Simulation summary

formula	symmetry	theory	result
BaAg2CuTe3	No. 11	r2SCAN	mean atomic volume 27.6 Å^3/atom
BiAl(BO3)2	No. 148	r2SCAN	static dielectric constant ε0 16.8
ScCo2Ge2	No. 139	PBEsol	D_calc 7.15 g/cm³; density of states at the Fermi level 0.55 per eV per atom
NbCoSi	Pnma	r2SCAN	spin polarization of the current (negative for minority spin) 0.0 %; lowest Drude plasma frequency in any crystal direction 1.28 eV; max. eigenvalue of the ωp tensor 1.83 eV; ρλ 46.6 10⁻¹⁶ Ω m²; ρλ figure of merit along the optimum axis 36.0 10⁻¹⁶ Ω m²; ρλ along the worst axis 66.1 10⁻¹⁶ Ω m²